Calculated properties

cubic Ti$_6$CSb$_2$ [Fm$\bar{3}$m, #225]; r²SCAN; softest optical mode frequency at q = 0 (negative if unstable): 102.4 cm-1
tetragonal Cu$_3$AgSr$_2$Sb$_4$ [P$\bar{4}$m2, #115], neutral $\mathrm{V_{Cu}}$ (5-fold site), 30-atom cell; r²SCAN; average outward displacement of the defect's nearest neighbors: -0.047 Å; largest displacement of a host atom: 0.156 Å
Mg8RhAu3 [C2/m]; PBEsol; average DOS within approximately ±0.4 eV of the Fermi level: 0.326 states/eV per atom; ΔH$_{mix}$ relative to Mg$_2$Rh (I4/mmm) and Mg$_2$Au (I4/mmm): 8.878 meV per atom
Mg2AuZn3 [R-3m]; HSE06; formation enthalpy: -0.28 eV/atom
triclinic PbSnLiCl$_5$ [P1, #1]; MACE-MPA-0 (machine-learned potential) (remark: doubtful: the cell and its end members may not have kept one structure); ΔH$_{mix}$ relative to LiSn$_2$Cl$_5$ (P1) and LiPb$_2$Cl$_5$ (P1): -1.236 meV per atom
orthorhombic PtSc$_3$C [Imma, #74], neutral $\mathrm{V_{Sc}}$ (15-fold site), 30-atom cell; HISS; average DOS within approximately ±0.4 eV of the Fermi level: 0.479 states/eV per atom
Ge5Se3S3 [Cm]; HSE06; average DOS within approximately ±0.4 eV of the Fermi level: 0.312 states/eV per atom
tetragonal Al$_2$AgZr$_2$ [P4/mbm, #127], neutral $\mathrm{Ag_{Zr}}$, 40-atom cell, from the pure elements; r2SCAN+rVV10; E$_f$: 1.85 eV
Zr2Ti2CrN5 [I4/mmm]; WC; average DOS within approximately ±0.4 eV of the Fermi level: 0.396 states/eV per atom; spin polarization near E$_F$: 3.73 %; max. atomic spin moment m$_s$: 2.642 μ_B
HfS2 [R-3m], sheet, 1 layer; MGGAC; VBM depth below vacuum: 7.12 eV
hexagonal Sn$_3$Rh$_2$IrSc$_3$ [P$\bar{6}$2m, #189]; HSE06; calculated energy band gap: 0.00 eV
GaPdSc, (001) thin film, about 8 Å thick; PBEsol; work function φ: 4.36 eV
orthorhombic NiYO$_3$ perovskite, (001)-oriented surface, 5.1 Å film; PBEsol; magnetic moment per atom: 0.20 μB per atom
monoclinic Ni$_5$Pt$_2$Fe$_2$ [C2/m, #12], (100)-oriented surface, 12.0 Å film; HSE06; calculated energy band gap: 0.00 eV
NaLiZnSe2 [C2/m, monoclinic], (001) surface, 7.9 Å slab; r²SCAN; calculated lowest direct bandgap: 2.404 eV
orthorhombic ZnBaO$_2$ [Pna2$_1$, #33], (110)-oriented surface, 9.6 Å film; optB88-vdW (remark: doubtful: it includes the strain energy of another functional's geometry); surface energy: 0.82 J/m2
cinnabar-type HgSe [P3$_2$21, #154], $\mathrm{B_{Hg}}$, 1 in 12; HSE06 (remark: doubtful: it includes the strain energy of another functional's geometry); ΔE$_{sub}$: 2.09 eV
RhPt2Zn4 [I4/mmm]; vdW-DF3-opt1; average DOS within approximately ±0.4 eV of the Fermi level: 0.286 states/eV per atom
orthorhombic SnGe$_2$ [Imma, #74], (001)-oriented surface, 12.0 Å film, hydrogen-capped; r²SCAN; VBM depth below vacuum: 4.35 eV
β-Sr$_2$SiO$_4$, $\mathrm{Pd_{Si}}$, 1 in 4; DD-r2SCANH; calculated widest DOS gap near the Fermi level E$_F$: 3.998 eV; calculated energy of the lowest unoccupied state relative to the highest occupied state: 3.998 eV
CoZrHfAs, (100) thin film, about 10 Å thick (on the ordered crystal's own axes), with Sb for the outermost As; HSE06; calculated energy band gap: 0.00 eV
orthorhombic RhCr [Cmmm, #65], (100)-oriented surface, 5.7 Å film; r²SCAN; average nearest-neighbour interatomic distance: 2.276 Å; slab thickness d between the centres of the outermost atoms: 4.859 Å
rhombohedral AlTa$_2$C [R3m, #160]; MS-B86bl; calculated energy band gap: 0.00 eV [experimental value: AlTa2C (211 MAX phase, P63/mmc): band gap 0 eV (a metal, no gap)]
tetragonal Sn$_4$AuCo [P4/mmm, #123]; MACE-MPA-0 (machine-learned potential); bulk modulus B$_0$: 78 GPa